amorphous InGaZnO4 of low density (5.53 g/cm³), O atom (neighbours Ga at 1.82 Å (which has 4 O), Zn at 1.87 Å (4 O), Zn at 1.98 Å (4 O); 2.62 Å from the defect) at interstitial H (charge 0; as H on metal; nearest metals Zn at 1.8 Å, Zn at 1.8 Å, Zn at 3.4 Å, Zn at 3.4 Å and Ga at 3.5 Å) by LAK on r2SCAN geometries (remark: a learned potential made the glass; this form is never the stable one in HSE06) => net s spin on the atom (in its PAW sphere) 0.003 electrons, net p spin on the atom (in its PAW sphere) 0.073 electrons